Within PBE, LaGaSe3 (Imma) (remark: doubtful) is found to have a density of states within about 0.2 eV of the Fermi energy of 0.102 states/eV per atom.
Within WC, CoCuSn2 (Pmn21) is found to have a density of states within about 0.2 eV of the Fermi energy of 0.504 states/eV per atom.
Within r2SCAN, PbHgSSe (Pmm2) is found to have a density of states within about 0.2 eV of the Fermi energy of 0.161 states/eV per atom and an avg. Fermi velocity v_F of 6.740 10⁵ m/s.
Within LDA (VWN), MoNi2Sn (Fm-3m) (+0.5% biaxial strain in the (001) plane) is found to have a density of states within about 0.2 eV of the Fermi energy of 1.302 states/eV per atom, an avg. Fermi velocity v_F of 2.222 10⁵ m/s, an electron spin polarization in an energy window around E_F of 19.87 % and a highest spin magnetic moment among all atomic sites of 0.397 Bohr magnetons.